Computed values

DFT-HSE06 predicts that the (001) surface of Ta-Ru-Cu compound Ta5Ru6Cu (Immm, No. 71) (19.7-Å-thick slab) (remark: doubtful: it includes the strain energy of another functional's geometry) has a surface energy σ of 2.71 J m⁻². MS2 gives the (110) surface of tellurium (Te) (Pm-3m, No. 221) (8.9-Å-thick slab) (remark: doubtful: it includes the strain energy of another functional's geometry) a surface energy σ of 0.36 J m⁻². r²SCAN+D4 gives a Zn3Se2Te(010) slab (Cc, No. 9) (12.3-Å-thick slab) a surface energy σ of 0.45 J m⁻². DFT-r2SCAN predicts that the (001) surface of Ru-Co-Al compound Ru2CoAl2 (I4/mmm, No. 139) (14.0-Å-thick slab) has a surface energy σ of 1.32 J m⁻². BEEF-vdW predicts that an AuAg2SiSe4(100) slab (I-42m, No. 121) (8.7-Å-thick slab) (remark: doubtful: it includes the strain energy of another functional's geometry) has a surface energy σ of 0.25 J m⁻². SevenNet-0 (machine-learned potential) predicts that the (100) surface of Mo-Pd compound MoPd3 (I4/mmm, No. 139) (3.8-Å-thick slab) has a surface energy σ of 1.90 J m⁻². MACE-MPA-0 (machine-learned potential) predicts that the (101) surface of Ti-Co-Pd compound Ti2Co2Pd (P4/mbm, No. 127) (6.6-Å-thick slab) has a surface energy σ of 2.16 J m⁻². MACE-MPA-0 (machine-learned potential) predicts that the (10-10) surface of Co-Pt compound CoPt3 (R-3m, No. 166) (7.8-Å-thick slab) has a surface energy σ of 1.97 J m⁻². BEEF-vdW predicts that the (100) surface of MgCu2GeSe4 (I-42m) (11.4 Å film) (remark: doubtful: it includes the strain energy of another functional's geometry) has a surface energy σ of 0.71 J m⁻². DFT-HSE06 gives the (11-20) surface of hafnium niobium indium carbide (HfNbInC) (P-3m1, No. 164) (8.1-Å-thick slab) (remark: doubtful: it includes the strain energy of another functional's geometry) a surface energy σ of 2.38 J m⁻². DFT-PBEsol gives the (110) surface of Y-Ti-Co compound YTi2Co3 (P4/mmm, No. 123) (8.4-Å-thick slab) a surface energy σ of 1.67 J m⁻². DFT-PBEsol predicts that the (101) surface of Ru-Cu-Al compound Ru4CuAl5 (P4/m, No. 83) (11.0-Å-thick slab) has a surface energy σ of 2.84 J m⁻². HISS+SOC gives the (010) surface of MgTe (Pmmn) (21.0 Å film) (remark: doubtful: it includes the strain energy of another functional's geometry) a surface energy σ of 0.27 J m⁻². MACE-MPA-0 (machine-learned potential) predicts that the (001) surface of barium nickel oxide (Ba2NiO4) (I4/mmm, No. 139) (6.4-Å-thick slab) has a surface energy σ of 0.42 J m⁻². DFT-PBEsol gives the (10-10) surface of Ca-Mg-Al compound CaMgAl (P-62m, No. 189) (20.3-Å-thick slab) a surface energy σ of 0.97 J m⁻². PET-OMat-S (machine-learned potential) gives the (110) surface of Mo-Pt-Cu compound MoPt2Cu (P4/mmm, No. 123) (5.8-Å-thick slab) a surface energy σ of 2.28 J m⁻². DFT-HSE06 predicts that the (11-20) surface of Sc2CS (P63/mmc) (8.5 Å film) (remark: doubtful: it includes the strain energy of another functional's geometry) has a surface energy σ of 1.81 J m⁻². r²SCAN+rVV10 gives the (001) surface of chromous bromide (CrBr2) (P42/mnm, No. 136) (5.6-Å-thick slab) a surface energy σ of 0.60 J m⁻². DFT-PBEsol gives an ordered In0.6Ga0.4As0.6Sb0.4(010) slab (Imm2, No. 44) (6.5-Å-thick slab) a surface energy σ of 0.55 J m⁻². DFT (LDA) gives the (11-20) surface of mercury tin selenide (HgSnSe) (P3m1, No. 156) (6.2-Å-thick slab) (remark: doubtful: it includes the strain energy of another functional's geometry) a surface energy σ of 0.46 J m⁻². DFT-PBEsol gives an ordered In0.4Ga0.6P0.4Sb0.6(010) slab (Cm, No. 8) (6.4-Å-thick slab) a surface energy σ of 0.57 J m⁻². r²SCAN+D3(BJ) predicts that the (010) surface of calcium magnesium oxide (Ca2MgO3) (Immm, No. 71) (11.6-Å-thick slab) has a surface energy σ of 1.00 J m⁻². r²SCAN+D3(BJ) predicts that a Ca2GeS4(001) slab (Fddd, No. 70) (7.5-Å-thick slab) has a surface energy σ of 0.54 J m⁻². DFT-PBEsol predicts that the (110) surface of TiSnS4 (Imma) (7.5 Å film) has a surface energy σ of 0.36 J m⁻². r²SCAN+SOC gives the (110) surface of W2Mo3 (I4/mmm) (4.4 Å film) a surface energy σ of 3.10 J m⁻². HSE12 predicts that the (010) surface of Au-Ag-Al compound Au8Ag3Al2 (Cmmm, No. 65) (14.9-Å-thick slab) (remark: doubtful: it includes the strain energy of another functional's geometry) has a surface energy σ of 1.07 J m⁻². DFT-r2SCAN predicts that the (100) surface of Zr-Ag-Al compound Zr2AgAl2 (P4/mbm, No. 127) (9.9-Å-thick slab) has a surface energy σ of 1.88 J m⁻². r²SCAN+SOC predicts that the (11-20) surface of Ba-Zn-Ga compound BaZnGa (P63/mmc, No. 194) (6.5-Å-thick slab) has a surface energy σ of 0.69 J m⁻². DFT-PBEsol predicts that the (001) surface of magnesium manganese fluoride (MgMnF4) (C2/c, No. 15) (5.5-Å-thick slab) has a surface energy σ of 0.62 J m⁻². DFT-HSE06 gives the (110) surface of Ru-Pt-Ni-Al compound Ru2PtNiAl4 (P4/mmm, No. 123) (6.4-Å-thick slab) (remark: doubtful: it includes the strain energy of another functional's geometry) a surface energy σ of 2.12 J m⁻². DFT-PBEsol predicts that the (101) surface of La-Ni-Ag compound La2Ni2Ag (P4/mbm, No. 127) (10.1-Å-thick slab) has a surface energy σ of 1.18 J m⁻². DFT (LDA) gives the (010) surface of cesium rubidium gold phosphide (CsRbAuP) (Ama2, No. 40) (11.4-Å-thick slab) (remark: doubtful: it includes the strain energy of another functional's geometry) a surface energy σ of 0.63 J m⁻².